According to GGA-PBEsol, Pt₂IrGe (space group Fmmm, #69) has a ρ(300 K) of 52.2 μΩ-cm.